Simulation summary

Crystal & Symmetry & Case & Theory & Remark & ω$_{max}$(Γ) [1/cm] \\
\hline
tetragonal intermetallic Pd$_{3}$CuSn$_{2}$ & P4/mmm, No. 123 & - & HSE06 hybrid DFT & without LO-TO splitting & 170 \\
monoclinic YAgS$_{2}$ (yttrium silver sulfide) & P2/m, No. 10 & - & GGA-PBEsol & without LO-TO splitting & 316 \\
monoclinic Ca$_{2}$MgSe$_{3}$ (calcium magnesium selenide) & Cc, No. 9 & - & r2SCAN meta-GGA & without LO-TO splitting & 271 \\
orthorhombic HfTiNiSi$_{3}$ (hafnium titanium nickel silicide) & Amm2, No. 38 & - & r2SCAN meta-GGA & without LO-TO splitting & 407 \\
monoclinic Li$_{2}$CdSiSe$_{2}$STe & Cm, No. 8 & +0.8% equibiaxial strain in (001) & r2SCAN meta-GGA & without LO-TO splitting & 487 \\
orthorhombic intermetallic CuSn$_{4}$ & Ccce, No. 68 & - & r2SCAN meta-GGA & without LO-TO splitting & 150 \\
tetragonal TaCo$_{2}$B$_{2}$ (tantalum cobalt boride) & I4/mmm, No. 139 & - & r2SCAN meta-GGA & without LO-TO splitting & 666 \\
orthorhombic intermetallic BaCdPt$_{2}$In & F222, No. 22 & - & GGA-PBEsol & doubtful: it relaxed to a cell whose proportions differ from the given one's by over 8%; without LO-TO splitting & 146 \\
AlB2-type HfB$_{2}$ & P6/mmm, No. 191 & +2% [1$\bar{1}$00] uniaxial strain & rVV10 & without LO-TO splitting & 790 \\
tetragonal RbNaZn$_{2}$P$_{2}$ (rubidium sodium zinc phosphide) & P4mm, No. 99 & - & r2SCAN meta-GGA & without LO-TO splitting & 299 \\
D019 Fe3Ga & P63/mmc & - & HISS & doubtful; without LO-TO splitting & 287 \\
tetragonal intermetallic Mg$_{3}$YCu$_{4}$ & P4/mmm, No. 123 & - & GGA-PBEsol & without LO-TO splitting & 278 \\
monoclinic LiCdAlTe$_{3}$ (lithium cadmium aluminum telluride) & Cm, No. 8 & - & r2SCAN meta-GGA & without LO-TO splitting & 340 \\
monoclinic Hg$_{2}$MgZn$_{3}$S$_{6}$ (mercury magnesium zinc sulfide) & Cm, No. 8 & applied [001]–[010] shear of +4.5% & GGA-PBEsol & without LO-TO splitting & 356 \\
Cu2ZnSiS2Se2 & Fmm2 & - & r2SCAN meta-GGA & without LO-TO splitting & 458 \\
perovskite LaScO$_{3}$ & - & +1.6% equibiaxial strain in (001), other strain components zero & GGA-PBEsol & without LO-TO splitting & 627 \\
tetragonal intermetallic Pt$_{8}$Ga & I4/mmm, No. 139 & - & PET-OMat-S (machine-learned potential) & without LO-TO splitting & 168 \\
tetragonal intermetallic MnAuNi & I4mm, No. 107 & - & GGA-PBEsol & not the ground state; without LO-TO splitting & 232 \\
tetragonal Ba$_{3}$Ti$_{2}$Te$_{6}$ (barium titanium telluride) & I4/mmm, No. 139 & - & MACE-MPA-0 (machine-learned potential) & without LO-TO splitting & 203 \\
trigonal CdSnSe (cadmium tin selenide) & P3m1, No. 156 & - & HISS & without LO-TO splitting & 141 \\
Cs2AlBr5 & P4/mmm & - & r2SCAN meta-GGA & without LO-TO splitting & 308 \\
tetragonal CsAgCl$_{2}$ & - & - & GGA-PBEsol & without LO-TO splitting & 229 \\
La2Pd2O5 & P42/m & +4.5% shear strain between [001] and [110] & GGA-PBEsol & without LO-TO splitting & 559 \\
cubic Au$_{3}$VSe$_{4}$ (gold vanadium selenide) & P$\bar{4}$3m, No. 215 & +0.75% equibiaxial strain in (110) & GGA-PBEsol & without LO-TO splitting & 284 \\